First-principles data

With PW6B95-D3(BJ)//ωB97X-D3(BJ) (ωB97X-V for some structures), we obtain for the product complex of the gas-phase ligand exchange Mo(N(CH3)2)4 + Al(CH3)3 → Mo(N(CH3)2)3(CH3) + Al(N(CH3)2)(CH3)2 (2S+1 = 1) (remark: not checked against measurements; spin-contaminated) a relative enthalpy ΔH at 298 K (isolated reactants taken as zero) of -102.7 kJ/mol.

Calculations on the reaction PH2C(CH3)3(g) → PHC(CH3)3* + H* (dissociative adsorption; PHC(CH3)3 goes to the In atom and H to the P atom) at two bonded surface atoms (bare In and bare P) on InP (111)A (clean, 2x2 reconstruction) (1.80 nm² surface cell) with ωB97M-V//r2SCAN+rVV10 (remark: r2SCAN+rVV10 missed its lab check on barriers) yield an activation barrier from the adsorbed state of 1.44 eV, an ETS relative to separated reactants of 0.60 eV and a reverse barrier height Eb,rev of 1.34 eV.

Calculations on a Nb adatom on Mo(100) with transition-state theory on PBEsol (remark: the same calculation in r2SCAN+rVV10 missed its lab check on barriers) yield a rate constant k_hop(25 °C) per path, easiest direction of 1.2e-06 s⁻¹, a rate constant k_hop(100 °C) per path, easiest direction of 0.0059 s⁻¹, a rate constant k_hop(250 °C) per path, easiest direction of 100 s⁻¹ and a rate constant k_hop(400 °C) per path, easiest direction of 22000 s⁻¹.

Calculations on one impact of a neutral 50 eV Ar atom on clean Ru(0001) (θ = 0° from the surface normal, impact parameters b1 = 1.49 Å and b2 = 1.54 Å (both top-layer Ru), T_slab = 0 K, depth = 0 at the topmost host atom, negative above) with r2SCAN molecular dynamics (remark: one trajectory, not a mean) yield a potential energy change at 639.2 fs of 9.66 eV.

With r2SCAN+rVV10, we obtain for Ag6 supported on trimethylsilylated α-cristobalite SiO2(101) with OSiMe3 and OH surface densities of 2.4 and 2.4 nm⁻², respectively (most stable three-dimensional or standing geometry) (remark: may include a change of the surface itself; an atom lies within the surface) a shortest intracluster Ag–Ag distance of 2.64 Å, a distance to the nearest surface H atom of 2.26 Å, a net Bader charge of the cluster of 0.14 e, a net Hirshfeld spin moment of the cluster of 0.0 Bohr magnetons and an energy to detach the cluster from the support with its shape held frozen (positive if bound) of 1.57 eV.

Calculations on the reaction N2H4 → NHNH2* + H* (dissociative adsorption) on clean Pt(111) (1.07 nm² surface cell) with r2SCAN+rVV10 (remark: not checked against measurements; its electronic state is in doubt) yield an adsorption energy before reaction (negative if bound) of -1.71 eV, an E(product) − E(separated reactants) of -1.41 eV and a reaction energy ΔE, separated reactants → product, at the most favorable site found of -1.71 eV.

Calculations on *SiClF2 → *SiClF + *F on the Co/Si-terminated CoSi2(110) facet with optB88-vdW//rev-vdW-DF2 (remark: not checked against measurements) yield a reaction energy with each species adsorbed separately of 0.35 eV.

Calculations on the first transition state in the aqueous oxidation of the Si-Si bond of Si(OH)2-Si on an edge of a ten-atom cage cut from silicon and capped with H, as on a (100) face (a cluster model of silicon) by H2SO5 (3 further explicit waters, etchant at 1 mol/L, its parts already together, multistep oxidation; at this point: Si-O forms and H transfer) with B3LYP-D4/C-PCM yield a Si–Si(leaving group) distance of 2.365 Å, an imaginary frequency (absolute value) of 368 1/cm, a length of the forming Si–O bond of 2.147 Å and a bond angle between the attacking and departing groups of 79 deg.

With HSE06-D3(BJ)//r2SCAN+rVV10 with a CCSD(T) cluster correction, we obtain for the etch step (*N)2(*NH)Ti(NH2) + HF(g) + H2O(g) → (*N)2(*NH)TiF + H2O(g) + NH3(g) (HF replacing NH2, with H2O as the proton's relay; Ti in place of the reacting Si atom) on (0001) surface of β-Si3N4 terminated by NH2 (6.0 nm⁻²) and NH (6.0 nm⁻²) (1.50 nm² surface cell) (remark: r2SCAN+rVV10 missed its lab check on barriers; a higher saddle may lie on the way; a proton is already shared or passed in the adsorbed state) an energy barrier from the adsorbed reactants to the transition state of 0.55 eV.

With HSE06 on r2SCAN geometries, we obtain for an O atom (bonded to 3 Ga; 2.86 Å from the defect) (the lower in coupling of 2 such) at interstitial H (charge +1; as a hydroxyl; nearest metals Ga at 2.5 Å, Ga at 2.5 Å, Ga at 2.8 Å, Ga at 2.9 Å and Ga at 3.2 Å) in am-Ga2O3 (remark: such values missed their lab check; a learned potential made the glass; includes a lasting rearrangement of the glass) a ¹⁷O C_Q of 5.37 MHz.

With DFT (r2SCAN), we obtain for an O atom (bonded to 1 In, 1 Ga and 2 Zn at 1.87 to 2.30 Å) in amorphous oxide with a metal composition of In:Ga:Zn = 3:1:1 (undefected host, quenched structure no. 8) (remark: such values missed their lab check; a learned potential made the glass; the sign means little, as η is near 1) a ¹⁷O C_Q of -1.89 MHz and an asymmetry parameter η of the electric field gradient tensor of 0.93.

With DFT (r2SCAN), we obtain for a sulfur–zinc divacancy (Va_S–Va_Zn) in zinc blende ZnS (ground-state configuration in each charge state) (remark: not checked against measurements) a P_min (q = -2, EF at VBM), lowest principal value of the elastic dipole tensor Pij (P > 0 for expansion) of -17.5 eV, an intermediate principal double-force moment of the defect (elastic dipole, positive = expansive), charge -2, Fermi level at the top of the valence band of -17.5 eV and an elastic dipole tensor, max. principal value (q = -2, EF at VBM, > 0 for expansion) of -10.6 eV.